DFT results

Task: estimate the HSE06 on r2SCAN geometries result for an O atom (bonded to 2 In, 1 Ga and 1 Zn at 1.86 to 2.48 Å) in amorphous 3:2:1 indium-gallium-zinc oxide (quenched, defect-free, sample ID 8) (remark: such values missed their lab check; a learned potential made the glass; the sign means little, as η is near 1).
Answer: quadrupole coupling C_Q of ¹⁷O 3.98 MHz

Task: estimate the r²SCAN result for an O atom (bonded to 2 In and 1 Zn at 1.96 to 2.11 Å) in amorphous 5:1:6 indium-gallium-zinc oxide (quenched, defect-free, sample ID 7) (remark: such values missed their lab check; a learned potential made the glass; the sign means little, as η is near 1).
Answer: quadrupole coupling C_Q of ¹⁷O -5.01 MHz and field-gradient asymmetry η 0.93

Task: estimate the HSE06 on r2SCAN geometries result for an O atom (bonded to 2 In and 2 Ga; 2.81 Å from the defect) at interstitial H (charge -1; as H on metal; nearest metals In at 1.7 Å, Ga at 1.8 Å, Ga at 2.5 Å, Zn at 3.1 Å and Ga at 3.4 Å) in amorphous 1:2:1 indium-gallium-zinc oxide (remark: such values missed their lab check; a learned potential made the glass; usually not the lowest form at this charge; includes a lasting rearrangement of the glass).
Answer: quadrupole coupling C_Q of ¹⁷O -1.97 MHz

Task: estimate the r²SCAN result for an O atom (bonded to 4 In at 2.13 to 2.35 Å) in amorphous 4:1:1 indium-gallium-zinc oxide (quenched, defect-free, sample ID 5) (remark: such values missed their lab check; a learned potential made the glass; the sign means little, as η is near 1).
Answer: quadrupole coupling C_Q of ¹⁷O 2.67 MHz and field-gradient asymmetry η 0.95